{"formula": "Cu3Si2", "sg": "R-3m, rhombohedral", "case": "(10-11)-oriented surface, film thickness 6.9 Å", "xc": "HSE", "electron work function [eV]": 4.37}
{"formula": "HfNb3CN2", "sg": "C2, monoclinic", "case": "antimony substituting for niobium (SbNb) (site 3 of 3), 1 out of 15", "xc": "optB88-vdW", "remark": "doubtful: it includes the strain energy of another functional's geometry", "ΔE_sub [eV]": 4.85}
{"formula": "ordered ZnS0.8Se0.2", "sg": "I-4m2, tetragonal", "xc": "GGA-PBEsol", "V/N [Å³ per atom]": 19.8}
{"formula": "Ba3Sr5Mg", "sg": "Imm2, orthorhombic", "xc": "r²SCAN", "density of electronic states g(E) within roughly 0.4 eV on either side of the Fermi level [states/eV per atom]": 1.209, "Ba8Mg–Sr8Mg mixing energy (I4/mmm endmembers as reference) [meV atom⁻¹]": 8.108}
{"formula": "Rh3Pt", "sg": "P4/mmm, tetragonal", "xc": "DFT-LDA", "density of electronic states g(E) within roughly 0.2 eV on either side of the Fermi level [states/eV per atom]": 1.371, "mean Fermi speed [10⁵ m/s]": 4.011}
{"formula": "Cu3Si", "sg": "C2/m, monoclinic", "case": "bismuth substituting for silicon (BiSi), 1 out of 8", "xc": "HSE12s", "density of electronic states g(E) within roughly 0.4 eV on either side of the Fermi level [states/eV per atom]": 0.249}
{"formula": "LiHg2AlSe4", "sg": "I-4, tetragonal", "case": "neutral aluminum self-interstitial (Al_i), 40-site supercell, all Δμ = 0 relative to the elemental phases", "xc": "DFT-LDA", "remark": "doubtful: it includes the strain energy of another functional's geometry", "E_f [eV]": 1.18}
{"formula": "Pb4SnSe2STe2", "sg": "Amm2", "xc": "r²SCAN", "remark": "doubtful: the cell and its end members may not have kept one structure", "Pb4SnSe3Te2–Pb4SnS3Te2 mixing energy (I4mm endmembers as reference) [meV atom⁻¹]": 4.472}
{"formula": "BeHg5Te6", "sg": "Cm, monoclinic", "case": "(010)-oriented surface, film thickness 13.5 Å", "xc": "HSE", "calculated minimum direct band gap [eV]": 1.229}
{"formula": "AlAsSiS", "sg": "P3m1, trigonal", "case": "two-dimensional (2D) nanosheet, 3 monolayers", "xc": "r2SCAN+D3(BJ)", "cleavage energy Ecl [J/m²]": 0.31}
{"formula": "La2Ru5Si4", "sg": "Fmmm", "xc": "DFT-LDA", "density of electronic states g(E) within roughly 0.4 eV on either side of the Fermi level [states/eV per atom]": 0.365}
{"formula": "ordered InP0.5Sb0.5", "sg": "P-3m1, trigonal", "case": "(10-10)-oriented surface, film thickness 3.4 Å", "xc": "HISS", "remark": "doubtful: it includes the strain energy of another functional's geometry", "surface energy per unit area [J/m²]": 0.46}
{"formula": "CuPd7Ag10", "sg": "Cm", "case": "middle pair", "xc": "EAM (force field)", "E_int of the pair (< 0 for attraction) [eV]": -0.018}
{"formula": "NiAs-type IrSn", "sg": "P63/mmc", "case": "Sb substituting for Ir, 5.56% Sb", "xc": "r²SCAN", "a [Å]": 4.054, "cell parameter along the c axis [Å]": 5.571, "mean distance between the dopant and its 8 nearest neighbours [Å]": 2.880, "change in cell volume per atom [%]": 2.144}
{"formula": "Mn2CoAl", "sg": "F-43m, cubic", "case": "lead substituting for aluminum (PbAl), 1 out of 8", "xc": "BEEF-vdW", "remark": "doubtful: the moment doesn't fit the electron count, so bands are partly filled on this k-mesh", "total magnetization of the cell [μB]": 57.16, "largest atomic spin magnetic moment [μB]": 3.247}
{"formula": "CsScMnBr6", "sg": "P312, trigonal", "case": "chlorine substituting for bromine (ClBr), 16.7% Cl doping", "xc": "PBEsol+U", "total magnetization of the cell [μB]": 5, "largest atomic spin magnetic moment [μB]": 4.607}
{"formula": "Ta2PdSe6", "sg": "C2/m, monoclinic", "xc": "optB88-vdW", "density of electronic states g(E) within roughly 0.4 eV on either side of the Fermi level [states/eV per atom]": 0.179}
{"formula": "PtAg", "case": "(110) film, about 8 Å thick ({100} on the underlying cubic axes), with Cu for the outermost Ag", "xc": "GGA-PBEsol", "electron work function [eV]": 5.10}
{"formula": "SrAgAl6", "sg": "P4/mmm, tetragonal", "case": "neutral vacant strontium site (VSr), 32 atoms per supercell", "xc": "GGA-PBEsol", "density of electronic states g(E) within roughly 0.4 eV on either side of the Fermi level [states/eV per atom]": 0.292}
{"formula": "Ta3WC3", "sg": "R3m, rhombohedral", "xc": "GGA-PBEsol", "E_form [eV/atom]": -0.43}
{"formula": "ordered Cd0.75Hg0.25Se", "sg": "Pmn2_1, orthorhombic", "case": "(010)-oriented surface, film thickness 14.9 Å", "xc": "HSE", "surface energy per unit area [J/m²]": 0.22}
{"formula": "Ga2AlPAs2", "sg": "Imm2, orthorhombic", "xc": "r²SCAN", "hole effective mass (harmonic mean over directions) [m_e]": 0.218}
{"formula": "Ru2Co2NiAl5", "sg": "R-3m, rhombohedral", "xc": "MS-B86bl", "calculated band-gap energy [eV]": 0.00}
{"formula": "RbVN2", "sg": "Fd-3m, cubic", "case": "carbon substituting for nitrogen (C_N), 1 out of 16", "xc": "r²SCAN", "calculated largest energy gap near the Fermi level [eV]": 0.456, "calculated HOMO-LUMO gap [eV]": 0.000}